DFT results

1. Ga6NP2As3 (space group P3m1), on the lattice of Al6NP2As3: GGA-PBEsol mean nearest-neighbor separation 2.289 Å, first-shell ⟨d⟩ at the Ga site 2.340 Å
2. ordered Ga0.5Al0.5 (space group R-3m, #166), sheared by +3% between the [1-100] and [0001] axes: GGA-PBE mean nearest-neighbor separation 2.909 Å, maximum first-shell bond length around aluminum 2.970 Å
3. Cu2CoSnSe4 (space group Fmm2), +1.5% shear strain between [100] and [010]: LDA mean nearest-neighbor separation 2.329 Å, shortest bond length from Cu to its first coordination sphere 2.351 Å, maximum first-shell bond length around copper 2.354 Å
4. ordered Sn0.25Ge0.75Se (space group Pm, #6), ε = +2% along [100], all other strain components zero: rev-vdW-DF2 mean nearest-neighbor separation 2.617 Å, shortest bond length from Sn to its first coordination sphere 2.784 Å, maximum first-shell bond length around tin 2.806 Å
5. Mn3Co3Ga2 (space group R-3m, #166), (0001) plane strained biaxially by +2.4%, remaining dimensions unchanged: GGA-PBE (remark: doubtful) mean nearest-neighbor separation 2.506 Å, shortest bond length from Co to its first coordination sphere 2.468 Å, maximum first-shell bond length around cobalt 2.565 Å
6. CrFeB2 (space group I41md), +2% uniaxial strain along [110], other dimensions held: GGA-PBE mean nearest-neighbor separation 1.978 Å, shortest bond length from Fe to its first coordination sphere 2.148 Å, maximum first-shell bond length around iron 2.229 Å
7. α-ThSi2-type LaSi2 (space group I41/amd, #141), sheared by +4.5% between the [110] and [001] axes: r²SCAN mean nearest-neighbor separation 2.592 Å, shortest bond length from Si to its first coordination sphere 2.334 Å, maximum first-shell bond length around silicon 2.468 Å
8. MoSi3C4 (space group P3m1, #156), sheared by +4.5% between the [11-20] and [1-100] axes: r²SCAN mean nearest-neighbor separation 1.891 Å, shortest bond length from C to its first coordination sphere 1.871 Å, maximum first-shell bond length around carbon 2.120 Å
9. FeCoMnNi (space group Pmmm, #47), same cell size and shape as FeCoPdNi: GGA-PBEsol mean nearest-neighbor separation 2.525 Å, ⟨d⟩ from the Mn site to its 12 NNs 2.554 Å
10. Rb4PtPdF12 (space group R-3m, #166), same cell size and shape as Cs4PtPdF12: GGA-PBE mean nearest-neighbor separation 2.252 Å, ⟨d⟩ from the Rb site to its 12 NNs 3.281 Å
11. SnSi7C4Ge4 (space group P3m1), +1.6% biaxial strain in the (0001) plane, other dimensions held: GGA-PBEsol mean nearest-neighbor separation 2.080 Å, shortest bond length from Ge to its first coordination sphere 2.293 Å, maximum first-shell bond length around germanium 2.401 Å
12. Na2GaAlO4 (space group P-3m1), on the lattice of Cu2GaAlO4: GGA-PBEsol mean nearest-neighbor separation 1.912 Å, ⟨d⟩ from the Na site to its 2 NNs 1.917 Å
13. Ta2N2PCl (space group Pc, #7), (010) plane strained biaxially by +2%, remaining dimensions unchanged: GGA-PBE mean nearest-neighbor separation 2.237 Å, shortest bond length from P to its first coordination sphere 2.546 Å, maximum first-shell bond length around phosphorus 2.563 Å
14. LaPt2Si2 (space group P4/nmm, #129), sheared by +1.2% between the [001] and [110] axes: GGA-PBE mean nearest-neighbor separation 2.630 Å, shortest bond length from Pt to its first coordination sphere 2.467 Å, maximum first-shell bond length around platinum 2.521 Å
15. Sr2CaTi2O7 (space group I4mm, #107), sheared by +0.75% between the [001] and [110] axes: GGA-PBE (remark: doubtful: the cells may differ in a second way, such as a distortion that only some of them made, so their differences needn't come from the stated change) mean nearest-neighbor separation 2.076 Å, shortest bond length from Sr to its first coordination sphere 2.397 Å, maximum first-shell bond length around strontium 2.831 Å
16. AuBe5-type HfNi5, sheared by +3% between the [110] and [001] axes: GGA-PBEsol mean nearest-neighbor separation 2.427 Å, shortest bond length from Hf to its first coordination sphere 2.704 Å, maximum first-shell bond length around hafnium 2.886 Å